Calculated properties

* the reaction Ni(CH3CH(CH3)NC(CH3)NC(CH3)CH3)* → Ni* + CH3CH(CH3)NC(CH3)NC(CH3)CH3* on Ni-terminated δ-Ni2Si(100) (axes b < a < c): rev-vdW-DF2 dTS(Ni-N), breaking bond 2.71 Å, modulus of the imaginary harmonic frequency of the transition structure on a rigid slab 48 cm^-1, q_Bader(ads) at the TS -0.37 e, zero-point energy contribution to the forward activation barrier 0.00 eV
* reaction Ni(CH3CH(CH3)NCHCHNC(CH3)CH3)(iPr-dad)* → Ni(iPr-dad)* + CH3CH(CH3)NCHCHNC(CH3)CH3* on Al/Ni-terminated NiAl(110), iPr-dad: 1,4-diisopropyl-1,4-diazabutadiene: rev-vdW-DF2 (remark: the barrier may be far too high, as the path may not begin at the reactant's lowest pose) dTS(Ni-N), breaking bond 2.63 Å, modulus of the imaginary harmonic frequency of the transition structure on a rigid slab 87 cm^-1, q_Bader(ads) at the TS -2.36 e, zero-point energy contribution to the forward activation barrier -0.02 eV